Formula, Space group, System, Theory, Remark, Result, lab value
K₂NaTlI₄, P2/m, "neutral v_I center (next to 3 K, 2 Na and 1 Tl), 32-atom cell", DD-RSH-CAM, -, theoretical largest eigenvalue gap in the neighborhood of the Fermi level 2.940 eV; theoretical electronic gap between occupied and empty levels 1.740 eV; net spin magnetization integrated over the cell 1 μB; max. atomic spin moment m_s 0.122 μB, -
SrBi2ZrO6, R3, "Sn substituting for Bi (site 2 of 2), 1 in 8", HISS, doubtful: the cell isn't fully relaxed, theoretical largest eigenvalue gap in the neighborhood of the Fermi level 1.995 eV; theoretical electronic gap between occupied and empty levels 1.963 eV; net spin magnetization integrated over the cell 1 μB; max. atomic spin moment m_s 0.182 μB, -
ilmenite-type LiNbO3, R-3, "Y substituting for Nb, 1 in 8", GW (G₀W₀@r2SCAN), -, theoretical largest eigenvalue gap in the neighborhood of the Fermi level 5.687 eV; theoretical electronic gap between occupied and empty levels 5.687 eV, undoped LiNbO3 (R3c): band gap = 4.0 eV (approximate)
Li2SO4, Cmcm, "neutral O vacancy (3-fold site), 42-atom cell", r2SCANh, -, theoretical largest eigenvalue gap in the neighborhood of the Fermi level 7.302 eV; theoretical electronic gap between occupied and empty levels 7.302 eV, -
Mg₂ZrO₄, I4₁/amd, "Na_Mg center, 1 in 8", r²SCAN, -, theoretical largest eigenvalue gap in the neighborhood of the Fermi level 4.949 eV; theoretical electronic gap between occupied and empty levels 0.000 eV, -
In₃GaAl₃P₇, Imm2, -, AM05, -, theoretical largest eigenvalue gap in the neighborhood of the Fermi level 1.287 eV; theoretical electronic gap between occupied and empty levels 1.287 eV, -
ordered GeSb₂Se₁.₅Te₂.₅, Cm, "Bi_Te center (site 5 of 5), 1 in 15", LDA, -, theoretical largest eigenvalue gap in the neighborhood of the Fermi level 0.231 eV; theoretical electronic gap between occupied and empty levels 0.000 eV, -
Zn3Se2Te, P3m1, "neutral Te interstitial, 48-atom cell", DSH, -, theoretical largest eigenvalue gap in the neighborhood of the Fermi level 1.346 eV; theoretical electronic gap between occupied and empty levels 1.346 eV, -
LaLuO₃, Pnma, -, HISS, -, theoretical largest eigenvalue gap in the neighborhood of the Fermi level 7.177 eV; theoretical electronic gap between occupied and empty levels 7.177 eV, optical gap = 5.6 eV (perovskite)
ordered Mg₀.₃₇₅Cd₀.₆₂₅S, R3m, "neutral v_Mg center (site 2 of 3), 48-atom cell", GGA-PBEsol, "doubtful: the moment doesn't fit the electron count, so bands are partly filled on this k-mesh", theoretical largest eigenvalue gap in the neighborhood of the Fermi level 1.415 eV; theoretical electronic gap between occupied and empty levels 0.000 eV, -
B3 BeS, -, "Bi_Be center, 3.7% Bi", HSE06, -, theoretical largest eigenvalue gap in the neighborhood of the Fermi level 2.116 eV; theoretical electronic gap between occupied and empty levels 0.000 eV, undoped BeS (F-43m): band gap = 5.5 eV
fergusonite LuTaO₄, C2/c, "Pt_Ta center, 1 in 4", RS-DDH, -, theoretical largest eigenvalue gap in the neighborhood of the Fermi level 1.869 eV; theoretical electronic gap between occupied and empty levels 1.844 eV; net spin magnetization integrated over the cell 1 μB; max. atomic spin moment m_s 0.417 μB, -
Ba₂TiSnO₆, Fm3̄m, "neutral v_Ti center, 40-atom cell", GGA-PBEsol, "doubtful: the moment doesn't fit the electron count, so bands are partly filled on this k-mesh", theoretical largest eigenvalue gap in the neighborhood of the Fermi level 2.990 eV; theoretical electronic gap between occupied and empty levels 0.000 eV, -
ordered Hf₀.₅Zr₀.₅O₂, P4̄m2, "Ta_Hf center, under +1.2% of biaxial strain in the (001) plane, 25% Ta", HSE06, -, theoretical largest eigenvalue gap in the neighborhood of the Fermi level 4.256 eV; theoretical electronic gap between occupied and empty levels 0.679 eV; net spin magnetization integrated over the cell 1 μB; max. atomic spin moment m_s 0.359 μB, -
chalcostibite CuSbS₂, -, "Ge_S center (3-fold site), 1 in 16", HSE06, -, theoretical largest eigenvalue gap in the neighborhood of the Fermi level 0.374 eV; theoretical electronic gap between occupied and empty levels 0.079 eV, undoped CuSbS2 (Pnma): band gap = 1.5 eV
Cd2Zn6S5Te3, P3m1, "neutral O interstitial, 48-atom cell", HSE12s, -, theoretical largest eigenvalue gap in the neighborhood of the Fermi level 1.233 eV; theoretical electronic gap between occupied and empty levels 1.233 eV, -